First-principles data

| formula | space group | case | theory | remark | result |
|---|---|---|---|---|---|
| amorphous SiO₂ surface with a coverage of 4.1 OH/nm² | - | etch step (*O)SiF3 + HF(g) + iPrOH(g) → *OH + CH3(CH(CH3)(OH))(g) + SiF4(g) (HF breaking the last Si-O back bond, with iPrOH as the proton's relay; once the site has reacted with 2 HF), Si center with bond distances of 1.56, 1.57 and 1.57 Å to F and 1.60 Å to O before reaction, 1.60 Å bond cleaved, 1.45 nm² simulation cell | HSE06-D3(BJ)//r2SCAN+rVV10 with a CCSD(T) cluster correction | not checked against measurements; one patch of a glass that a learned potential made; one site of one small amorphous model; the surface is metastable, as it has a lower form | coadsorption energy E_coads of both reactant molecules (negative = bound) -1.22 eV; overall reaction energy (isolated reactants to isolated products) -0.16 eV; adsorbed product complex energy with respect to the isolated reactants -0.74 eV; total desorption energy of the two gaseous products 0.57 eV |
| diamond cubic Si | Fd-3m, No. 227 | pair made of a substitutional Au atom and vanadium in an interstitial position, most stable configuration of each charge state | DD-r2SCAN | the spin is unsure | defect relaxation volume for q = 0 9.3 Å^3; lowest (most negative or least positive) strain derivative of the formation energy among defect orientations, (001) biaxial tension, q = 0 -85 meV/%; (dE_f/dε_∥)_max over orientations, (001) biaxial strain, tension positive, q = 0 -48 meV/%; lowest slope of formation energy vs. tensile strain among defect orientations, uniaxial stress along [110], charge 0 -60 meV/%; strain derivative of the defect formation energy for uniaxial stress along [110] (tensile strain positive), charge state 0, maximum over defect orientations -18 meV/% |
| non-crystalline In-Zn oxide of metal composition In:Zn = 1:2 | - | In atom (bonded to 7 O at 2.16 to 2.49 Å), quenched sample no. 3, free of defects | HSE06 on r2SCAN geometries | such values missed their lab check, which had only other elements; a learned potential made the glass | ¹¹⁵In quadrupole coupling C_Q (eQV_zz/h) 123 MHz |
| non-crystalline Ga-Zn oxide of metal composition Ga:Zn = 1:5 | - | O atom (bonded to 4 Zn; 3.86 Å from the defect) at an O vacancy (charge 0; the missing O was bonded to 4 Zn; nearest metals Zn at 1.5 Å, Zn at 1.8 Å, Zn at 1.9 Å, Zn at 2.5 Å and Zn at 3.3 Å) | r2SCAN meta-GGA | not checked against measurements; a learned potential made the glass; with the core hole its sign may differ | initial-state contribution to the O 1s binding energy shift from the average over O atoms in the defect-free film -0.14 eV; initial-state contribution to the O 1s binding energy shift, referenced to the same atom with no defect present 0.28 eV |